DFT results

crystal & theory & remark & step-descent barrier by exchange, from the upper step edge [eV] \\
\hline
a single W adatom at a close-packed step of Pt(100) & r2SCAN+rVV10 & this method missed its lab check on barriers; the adatom is metastable, as it's lower once it enters or rearranges the surface; the program warned about an electronic state & 0.166 \\